| Crystal | Symmetry | Method | Result |
|---|---|---|---|
| Al$_{7}$Fe$_{5}$La | No. 44 | r²SCAN | La atomic magnetic moment μ(La) -0.09 Bohr magnetons |
| Ag$_{5}$Cu$_{3}$ | No. 99 | r²SCAN | plasma frequency 8.33 eV; root-mean-square Fermi velocity 12.3 ×10⁵ m/s; ρ$_{0λ}$ product 8.91 ×10⁻¹⁶ Ω m²; smallest intraband plasma frequency 8.08 eV; ω$_{p}$,max 8.45 eV; ρ$_{0λ}$ along the best axis 8.43 ×10⁻¹⁶ Ω m² |